{"formula": "NdAg2Ge2", "sg": "I4/mmm", "xc": "r2SCAN", "mean Bader basin volume (Nd) [Å³]": 21.1, "mean Bader basin volume (Ag) [Å³]": 19.5, "mean Bader basin volume (Ge) [Å³]": 20.7}
{"formula": "triclinic LiGdP2S6", "sg": "P-1", "xc": "r2SCAN", "mean Bader basin volume (Li) [Å³]": 4.4, "mean Bader basin volume (Gd) [Å³]": 16.8, "mean Bader basin volume (P) [Å³]": 10.6, "mean Bader basin volume (S) [Å³]": 30.2}
{"formula": "hexagonal LaY5In3", "sg": "P6_3/mcm", "xc": "r2SCAN", "mean Bader basin volume (La) [Å³]": 28.5, "mean Bader basin volume (Y) [Å³]": 20.5, "mean Bader basin volume (In) [Å³]": 43.4}
{"formula": "hexagonal Sc3Ir2CuAl3", "sg": "P-62m", "xc": "r2SCAN", "mean Bader basin volume (Sc) [Å³]": 10.6, "mean Bader basin volume (Ir) [Å³]": 31.4, "mean Bader basin volume (Cu) [Å³]": 25.9, "mean Bader basin volume (Al) [Å³]": 10.1}
{"formula": "tetragonal La3Mn2N6", "sg": "I4/mmm", "xc": "r2SCAN", "mean Bader basin volume (La) [Å³]": 18.2, "mean Bader basin volume (Mn) [Å³]": 8.4, "mean Bader basin volume (N) [Å³]": 13.1}
{"formula": "tetragonal HfTiIn2", "sg": "P4/mmm", "xc": "r2SCAN", "mean Bader basin volume (Hf) [Å³]": 18.3, "mean Bader basin volume (Ti) [Å³]": 14.2, "mean Bader basin volume (In) [Å³]": 24.4}
{"formula": "rhombohedral AlCr3VS8", "sg": "R3m", "xc": "r2SCAN", "mean Bader basin volume (Al) [Å³]": 5.5, "mean Bader basin volume (Cr) [Å³]": 9.5, "mean Bader basin volume (V) [Å³]": 9.1, "mean Bader basin volume (S) [Å³]": 24.3}
{"formula": "monoclinic VSe3", "sg": "P2_1/m", "xc": "r²SCAN+rVV10", "mean Bader basin volume (V) [Å³]": 10.0, "mean Bader basin volume (Se) [Å³]": 25.7}
{"formula": "monoclinic ZrTiTe4", "sg": "C2/m", "xc": "r²SCAN+rVV10", "mean Bader basin volume (Zr) [Å³]": 14.8, "mean Bader basin volume (Ti) [Å³]": 11.2, "mean Bader basin volume (Te) [Å³]": 37.2}
{"formula": "orthorhombic BaCa7Mg5", "sg": "Imm2", "xc": "r2SCAN", "mean Bader basin volume (Ba) [Å³]": 38.5, "mean Bader basin volume (Ca) [Å³]": 24.1, "mean Bader basin volume (Mg) [Å³]": 52.3}
{"formula": "cubic K6NiCl8", "sg": "Fm-3m", "xc": "r²SCAN+U+rVV10", "mean Bader basin volume (K) [Å³]": 21.0, "mean Bader basin volume (Ni) [Å³]": 10.8, "mean Bader basin volume (Cl) [Å³]": 34.1}
{"formula": "monoclinic Ag5Au4Sn", "sg": "C2/m", "xc": "r2SCAN", "mean Bader basin volume (Ag) [Å³]": 16.7, "mean Bader basin volume (Au) [Å³]": 19.5, "mean Bader basin volume (Sn) [Å³]": 18.7}
{"formula": "monoclinic Ca3RuC4", "sg": "C2/m", "xc": "r2SCAN", "mean Bader basin volume (Ca) [Å³]": 13.3, "mean Bader basin volume (Ru) [Å³]": 23.7, "mean Bader basin volume (C) [Å³]": 15.9}
{"formula": "monoclinic K3PrTm2Se6", "sg": "C2/m", "xc": "r²SCAN+rVV10", "mean Bader basin volume (K) [Å³]": 21.2, "mean Bader basin volume (Pr) [Å³]": 20.5, "mean Bader basin volume (Tm) [Å³]": 15.4, "mean Bader basin volume (Se) [Å³]": 38.3}
{"formula": "triclinic C18H16F4N2", "sg": "P-1", "xc": "r²SCAN+rVV10", "mean Bader basin volume (C) [Å³]": 9.5, "mean Bader basin volume (H) [Å³]": 6.5, "mean Bader basin volume (N) [Å³]": 15.3, "mean Bader basin volume (F) [Å³]": 15.4}
{"formula": "orthorhombic ScTi2Ni4Ge4", "sg": "Immm", "xc": "r2SCAN", "mean Bader basin volume (Sc) [Å³]": 11.1, "mean Bader basin volume (Ti) [Å³]": 10.4, "mean Bader basin volume (Ni) [Å³]": 13.1, "mean Bader basin volume (Ge) [Å³]": 17.6}
{"formula": "hexagonal TcBr3", "sg": "P6_3/mcm", "xc": "r²SCAN+rVV10", "mean Bader basin volume (Tc) [Å³]": 14.4, "mean Bader basin volume (Br) [Å³]": 32.1}
{"formula": "NaPdH3", "sg": "Pm-3m", "xc": "r2SCAN", "mean Bader basin volume (Na) [Å³]": 8.2, "mean Bader basin volume (Pd) [Å³]": 19.0, "mean Bader basin volume (H) [Å³]": 6.2}
{"formula": "rhombohedral Sr2Ni15Cu2", "sg": "R-3m", "xc": "r2SCAN", "mean Bader basin volume (Sr) [Å³]": 15.8, "mean Bader basin volume (Ni) [Å³]": 12.7, "mean Bader basin volume (Cu) [Å³]": 11.6}
{"formula": "K4OBrCl", "sg": "Cmcm", "xc": "r²SCAN+rVV10", "mean Bader basin volume (K) [Å³]": 22.1, "mean Bader basin volume (O) [Å³]": 19.3, "mean Bader basin volume (Br) [Å³]": 48.5, "mean Bader basin volume (Cl) [Å³]": 43.3}
{"formula": "monoclinic MgGeS3", "sg": "P2_1/c", "xc": "r²SCAN+rVV10", "mean Bader basin volume (Mg) [Å³]": 6.4, "mean Bader basin volume (Ge) [Å³]": 12.7, "mean Bader basin volume (S) [Å³]": 32.8}
{"formula": "triclinic C4H4Mn3O10P2", "sg": "P-1", "xc": "r²SCAN+U+rVV10", "mean Bader basin volume (Mn) [Å³]": 10.4, "mean Bader basin volume (H) [Å³]": 5.7, "mean Bader basin volume (C) [Å³]": 7.9, "mean Bader basin volume (P) [Å³]": 3.4, "mean Bader basin volume (O) [Å³]": 14.9}
{"formula": "monoclinic CsRb2Pb2F7", "sg": "C2/m", "xc": "r2SCAN", "mean Bader basin volume (Cs) [Å³]": 37.0, "mean Bader basin volume (Rb) [Å³]": 28.4, "mean Bader basin volume (Pb) [Å³]": 21.5, "mean Bader basin volume (F) [Å³]": 18.1}
{"formula": "tetragonal HfTi4Mn5", "sg": "P4/mmm", "xc": "r2SCAN", "mean Bader basin volume (Hf) [Å³]": 17.0, "mean Bader basin volume (Ti) [Å³]": 11.0, "mean Bader basin volume (Mn) [Å³]": 17.8}